[r2SCAN+U] Ca₂SnVO₆ (space group P2₁/c): r.m.s. amplitude of vibration of calcium parallel to the a axis at 298 K = 0.079 Å, root mean square displacement (RMSD) of Ca along the crystallographic b axis at 298 K = 0.079 Å, root-mean-square displacement of calcium along the c axis at 298 K = 0.082 Å, r.m.s. amplitude of vibration of tin parallel to the a axis at 298 K = 0.054 Å, root mean square displacement (RMSD) of Sn along the crystallographic b axis at 298 K = 0.055 Å, root-mean-square displacement of tin along the c axis at 298 K = 0.055 Å
[r2SCAN+SOC] Ba₂MoO₃F₄ (space group Cc), holes (remark: The holes are so heavy that they may hop rather than move in bands, which the calculation assumes): largest ratio of power factor to scattering time at room temperature = 7.1 ×10¹⁰ W/(m K² s), largest ratio of power factor to scattering time at 600 K = 8.4 ×10¹⁰ W/(m K² s), largest ratio of power factor to scattering time at 900 K = 8.5 ×10¹⁰ W/(m K² s)
[r2SCAN] NaZnPO₄ (space group P2₁/c) (remark: without LO-TO splitting): highest phonon wavenumber at q = 0 (without LO–TO splitting) = 1150 1/cm
[r2SCAN] NdY3S6 (space group P21/m), at 600 K: frequency below which phonons contribute 50% of κ_L in 100 nm grains = 58 1/cm, frequency below which phonons contribute 90% of κ_L in 100 nm grains = 138 1/cm
[HSE06+SOC] InBr3 (space group C2/m), holes: largest ratio of power factor to scattering time at room temperature = 22 ×10¹⁰ W/(m K² s), largest ratio of power factor to scattering time at 600 K = 29 ×10¹⁰ W/(m K² s), largest ratio of power factor to scattering time at 900 K = 30 ×10¹⁰ W/(m K² s)
[r2SCAN+U] SrV₆O₁₁ (space group Cc): net magnetization = 0.33 Bohr magnetons per atom
[r2SCAN+rVV10 and r2SCAN] 3R-WS₂ (remark: signs depend on the cell's orientation): piezo coefficient d15 = 0.7 pC/N, piezo coefficient d22 = -1.8 pC/N, piezo coefficient d31 = -0.1 pC/N, piezo coefficient d33 = 1.8 pC/N
[r2SCAN] O3-NaRhO₂: root-mean-square displacement of sodium along the c axis at 298 K = 0.088 Å, r.m.s. amplitude of thermal vibration of Na transverse to the c-axis at T = 298 K = 0.091 Å, root-mean-square displacement of rhodium along the c axis at 298 K = 0.062 Å, r.m.s. amplitude of thermal vibration of Rh transverse to the c-axis at T = 298 K = 0.048 Å, root-mean-square displacement of oxygen along the c axis at 298 K = 0.073 Å, r.m.s. amplitude of thermal vibration of O transverse to the c-axis at T = 298 K = 0.066 Å